Calculated properties

| crystal | case | theory | remark | result |
|---|---|---|---|---|
| reduced-density amorphous InGaZnO₄ (ρ = 4.75 g cm⁻³) | nearest metal to an H on metal at interstitial H (charge -1) | HSE06 on r2SCAN geometries | such values missed their lab check; a learned potential made the glass; some sites aren't minima in HSE06; some sites include a lasting rearrangement of the glass; most sites probably have a lower form | size of the quadrupole coupling C_Q of ⁷¹Ga (mean over 15 sites where that is Ga) 26.4 MHz; size of the quadrupole coupling C_Q of ⁷¹Ga (lowest of 15 sites where that is Ga) 14.2 MHz; size of the quadrupole coupling C_Q of ⁷¹Ga (highest of 15 sites where that is Ga) 38.2 MHz; scatter (1σ) of the size of the quadrupole coupling C_Q of ⁷¹Ga (over 15 sites where that is Ga) 8.3 MHz; size of the quadrupole coupling C_Q of ⁷¹Ga (mean over the 11 sites where it's bonded to 3 O and 1 H) 27.0 MHz; size of the quadrupole coupling C_Q of ⁷¹Ga (mean over the 4 sites where it's bonded to 4 O and 1 H) 24.8 MHz |
| amorphous phase of In-Ga-Zn-O with 2:1:1 cation stoichiometry | nearest metal to an H on metal at an O vacancy holding one H (charge -1; with two electrons trapped on metals) | LAK on r2SCAN geometries | such values missed their lab check; a learned potential made the glass; most sites may ionize in a larger cell; some sites aren't minima in HSE06; some sites include a lasting rearrangement of the glass; most sites are probably less stable than at charge +1 | size of the quadrupole coupling C_Q of ⁷¹Ga (mean over 6 sites where that is Ga) 20.8 MHz; size of the quadrupole coupling C_Q of ⁷¹Ga (lowest of 6 sites where that is Ga) 13.5 MHz; size of the quadrupole coupling C_Q of ⁷¹Ga (highest of 6 sites where that is Ga) 27.9 MHz; scatter (1σ) of the size of the quadrupole coupling C_Q of ⁷¹Ga (over 6 sites where that is Ga) 5.8 MHz |
| amorphous In-Ga-Zn oxide (In:Ga:Zn = 1:4:1) | nearest metal to an H on metal at an O vacancy holding two H (charge 0) | HSE06 on r2SCAN geometries | such values missed their lab check; a learned potential made the glass | size of the quadrupole coupling C_Q of ⁷¹Ga (mean over 4 sites where that is Ga) 23.3 MHz; size of the quadrupole coupling C_Q of ⁷¹Ga (lowest of 4 sites where that is Ga) 18.8 MHz; size of the quadrupole coupling C_Q of ⁷¹Ga (highest of 4 sites where that is Ga) 29.3 MHz; scatter (1σ) of the size of the quadrupole coupling C_Q of ⁷¹Ga (over 4 sites where that is Ga) 4.8 MHz |
| a-InGaO (In:Ga = 1:2) | metal with a share of the trapped electrons at an O vacancy (charge 0) | LAK on r2SCAN geometries | such values missed their lab check; a learned potential made the glass | size of the quadrupole coupling C_Q of ⁷¹Ga (mean over 9 sites where that is Ga) 19.6 MHz; size of the quadrupole coupling C_Q of ⁷¹Ga (lowest of 9 sites where that is Ga) 10.2 MHz; size of the quadrupole coupling C_Q of ⁷¹Ga (highest of 9 sites where that is Ga) 28.6 MHz; scatter (1σ) of the size of the quadrupole coupling C_Q of ⁷¹Ga (over 9 sites where that is Ga) 5.2 MHz |
| a-GaZnO (Ga:Zn = 1:1) | metal with a share of the trapped electrons at an O vacancy holding one H (charge -1; with two electrons trapped on metals) | LAK on r2SCAN geometries | such values missed their lab check; a learned potential made the glass; most sites are probably less stable than at charge +1 | size of the quadrupole coupling C_Q of ⁷¹Ga (highest of 8 sites where that is Ga) 30.2 MHz; scatter (1σ) of the size of the quadrupole coupling C_Q of ⁷¹Ga (over 8 sites where that is Ga) 4.9 MHz |
| amorphous phase of In-Ga-Zn-O with 5:1:3 cation stoichiometry | nearest metal to an H on metal at an O vacancy holding one H (charge +1) | HSE06 on r2SCAN geometries | such values missed their lab check; a learned potential made the glass | size of the quadrupole coupling C_Q of ⁷¹Ga (mean over 4 sites where that is Ga) 17.8 MHz; size of the quadrupole coupling C_Q of ⁷¹Ga (lowest of 4 sites where that is Ga) 6.9 MHz; size of the quadrupole coupling C_Q of ⁷¹Ga (highest of 4 sites where that is Ga) 23.0 MHz; scatter (1σ) of the size of the quadrupole coupling C_Q of ⁷¹Ga (over 4 sites where that is Ga) 7.4 MHz |
| a-InGaO (In:Ga = 1:5) | nearest metal to an H on metal at interstitial H (charge -1) | LAK on r2SCAN geometries | such values missed their lab check; a learned potential made the glass; some sites include a lasting rearrangement of the glass; most sites probably have a lower form | size of the quadrupole coupling C_Q of ⁷¹Ga (mean over 8 sites where that is Ga) 24.0 MHz; size of the quadrupole coupling C_Q of ⁷¹Ga (lowest of 8 sites where that is Ga) 6.3 MHz; size of the quadrupole coupling C_Q of ⁷¹Ga (highest of 8 sites where that is Ga) 34.4 MHz; scatter (1σ) of the size of the quadrupole coupling C_Q of ⁷¹Ga (over 8 sites where that is Ga) 10.2 MHz |
| a-GaZnO (Ga:Zn = 5:1) | nearest metal to an H on metal at interstitial H (charge -1) | LAK on r2SCAN geometries | such values missed their lab check; a learned potential made the glass; some sites include a lasting rearrangement of the glass; most sites probably have a lower form | size of the quadrupole coupling C_Q of ⁷¹Ga (mean over 7 sites where that is Ga) 22.5 MHz; size of the quadrupole coupling C_Q of ⁷¹Ga (lowest of 7 sites where that is Ga) 10.4 MHz; size of the quadrupole coupling C_Q of ⁷¹Ga (highest of 7 sites where that is Ga) 35.7 MHz; scatter (1σ) of the size of the quadrupole coupling C_Q of ⁷¹Ga (over 7 sites where that is Ga) 9.4 MHz; size of the quadrupole coupling C_Q of ⁷¹Ga (mean over the 3 sites where it's bonded to 3 O and 1 H) 18.1 MHz; size of the quadrupole coupling C_Q of ⁷¹Ga (mean over the 3 sites where it's bonded to 4 O and 1 H) 24.4 MHz |